DFT results

| Crystal | Space group | Theory | Remark | Result |
|---|---|---|---|---|
| CoPtSn4 | P4/mmm, #123 | r²SCAN+rVV10 | doubtful: it includes the strain energy of another functional's geometry | formation enthalpy -0.3 eV/atom |
| NaAg4Br5 | C2/m | PET-MAD-S 1.6 (machine-learned potential) | - | atomic volume 25 A^3/atom |